Simulation summary

| crystal | symmetry | case | theory | remark | result |
|---|---|---|---|---|---|
| Ba2LaAu | Pmmn, no. 59 | - | GGA-PBEsol | - | density of states within about 0.2 eV of the Fermi level 1.429 states/eV per atom |
| Ru2AgCu3 | Amm2, no. 38 | uniaxial strain ∥ [001]: +3% | AM05 | - | density of states within about 0.2 eV of the Fermi level 1.132 states/eV per atom; energy relative to the unstrained cell 5.503 meV/atom; uniaxial stress, positive in tension 4.319 GPa |
| CdZn2BiSb | P-3m1, no. 164 | - | LDA | - | density of states within about 0.2 eV of the Fermi level 0.348 states/eV per atom |
| PtFe2CoNi | P4mm | - | HISS | - | density of states within about 0.2 eV of the Fermi level 0.271 states/eV per atom; spin polarisation near the Fermi level -19.41 %; largest spin moment on one atom 3.441 μB |
| Cs2LiVI6 | P-3m1, no. 164 | - | GGA-PBEsol | - | density of states within about 0.2 eV of the Fermi level 0.656 states/eV per atom; spin polarisation near the Fermi level 100 %; largest spin moment on one atom 1.919 μB |
| LaZn3Al | I4mm | +1.6% uniaxial strain along [110] | HLE17 | - | density of states within about 0.2 eV of the Fermi level 0.672 states/eV per atom |
| Ta4InC2As | P-6m2 | - | GGA-PBEsol | - | density of states within about 0.2 eV of the Fermi level 0.367 states/eV per atom; shear modulus (Hill average) 117.7 GPa; Young's modulus (Hill average) 297.1 GPa; elastic constant C11 340.2 GPa; elastic constant C12 102.8 GPa; elastic constant C13 165.1 GPa |
| Au2AgSb | P4/mmm | - | LDA | doubtful | density of states within about 0.2 eV of the Fermi level 0.386 states/eV per atom |
| BaPdSiGe2 | I4mm | +0.75% biaxial strain in the (001) plane | GGA-PBEsol | - | density of states within about 0.2 eV of the Fermi level 0.381 states/eV per atom; energy relative to the unstrained cell 0.946 meV/atom; mean in-plane stress, positive in tension 1.060 GPa |
| ZrTaSe2Te2 | P-3m1 | at 1 GPa | r2SCAN+D3(BJ) | - | density of states within about 0.2 eV of the Fermi level 0.456 states/eV per atom |
| Cr3Si-type V3Pt | - | - | LDA | - | density of states within about 0.2 eV of the Fermi level 1.488 states/eV per atom |
| CrSi2-type WAl2 | - | pressure: 2 GPa | HSE | - | density of states within about 0.2 eV of the Fermi level 0.539 states/eV per atom |
| RhCoNi2Pt2 | Cm, no. 8 | - | HSE | - | density of states within about 0.2 eV of the Fermi level 0.442 states/eV per atom; spin polarisation near the Fermi level -43.01 %; largest spin moment on one atom 2.341 μB |
| Y3CoAl3Si2 | P-62m, no. 189 | +4.5% shear deformation between [0001] and [1-100] | LDA | - | density of states within about 0.2 eV of the Fermi level 0.293 states/eV per atom |
| Ni2MoS2Se4 | P3m1, no. 156 | - | LDA | - | density of states within about 0.2 eV of the Fermi level 0.402 states/eV per atom |
| Mo2Au | I4/mmm | on the lattice of Ta2Au | OFR2 | - | density of states within about 0.2 eV of the Fermi level 0.984 states/eV per atom; mean Fermi velocity 4.051 10⁵ m/s |
| Sn3Zn2Te5 | R-3m, no. 166 | pressure: 4 GPa | r²SCAN | - | density of states within about 0.2 eV of the Fermi level 0.168 states/eV per atom |
| Mn2CoS2O4 | Cm, no. 8 | uniaxial [010] strain of +1.6%, laterally clamped | HSE | - | density of states within about 0.2 eV of the Fermi level 0.194 states/eV per atom; spin polarisation near the Fermi level 26.82 %; largest spin moment on one atom 2.947 μB |
| PtAgF4 | C2/m, no. 12 | - | WC | - | density of states within about 0.2 eV of the Fermi level 0.713 states/eV per atom |
| Ag5Cu4 | I4/mmm | - | BEEF-vdW | - | density of states within about 0.2 eV of the Fermi level 0.294 states/eV per atom |
| Ru3Si | Fm-3m, no. 225 | - | WC | - | density of states within about 0.2 eV of the Fermi level 1.339 states/eV per atom; mean Fermi velocity 2.449 10⁵ m/s; spin polarisation near the Fermi level 7.21 %; largest spin moment on one atom 0.922 μB |
| ScInSi2 | P-3m1, no. 164 | at the lattice parameters of ScAlSi2 | GGA-PBEsol | - | density of states within about 0.2 eV of the Fermi level 0.304 states/eV per atom |
| Co2Al3 | P6_3/mmc, no. 194 | pressure: 6 GPa | GGA-PBEsol | - | density of states within about 0.2 eV of the Fermi level 0.767 states/eV per atom |
| LaPd2Al2 | P4/nmm, no. 129 | - | optPBE-vdW | - | density of states within about 0.2 eV of the Fermi level 0.727 states/eV per atom |
| NiCuAl | Imma, no. 74 | pressure: 4.5 GPa | GGA-PBEsol | - | density of states within about 0.2 eV of the Fermi level 0.485 states/eV per atom |
| PdTl6 | P4/mmm, no. 123 | at the lattice parameters of PdIn6 | LDA | - | density of states within about 0.2 eV of the Fermi level 0.507 states/eV per atom |
| YZn2Al | P6_3/mmc, no. 194 | - | BLYP | - | density of states within about 0.2 eV of the Fermi level 0.230 states/eV per atom |
| LaAuAl | P-6m2, no. 187 | - | LDA | - | density of states within about 0.2 eV of the Fermi level 0.996 states/eV per atom; mean Fermi velocity 3.222 10⁵ m/s |
| AgCo4Ni3 | P3m1, no. 156 | (0001)-plane biaxial strain: -2.25% | r²SCAN | - | density of states within about 0.2 eV of the Fermi level 0.897 states/eV per atom; spin polarisation near the Fermi level -69.38 %; largest spin moment on one atom 1.860 μB; energy relative to the unstrained cell 16.63 meV/atom; mean in-plane stress, positive in tension -10.59 GPa |
| MgCoSn2 | Cmcm, no. 63 | - | r²SCAN | - | density of states within about 0.2 eV of the Fermi level 0.356 states/eV per atom |
| Cd2PbSiBi4 | I-42m, no. 121 | - | GAM | - | density of states within about 0.2 eV of the Fermi level 0.354 states/eV per atom |
| Ti3Co5Al2 | P4/mmm, no. 123 | (001)-plane biaxial strain: +2.4% | GGA-PBEsol | - | density of states within about 0.2 eV of the Fermi level 0.862 states/eV per atom; spin polarisation near the Fermi level 1.44 %; largest spin moment on one atom 0.190 μB; energy relative to the unstrained cell 9.546 meV/atom; mean in-plane stress, positive in tension 4.955 GPa |